bare platinum(111), reaction Ru(dmpd)2 → Ru(dmpd)* + dmpd* (Ru(dmpd)2 = bis(2,4-dimethylpentadienyl)ruthenium), simulation cell cross-section 1.07 nm²
functional: r²SCAN+rVV10
remark: an unconfirmed saddle; its electronic state is in doubt
Bader atomic charge of the Pt atom taking part in the reaction, at the transition state: 0.07 e
Bader atomic charge of the Ru atom taking part in the reaction, at the transition state: 0.74 e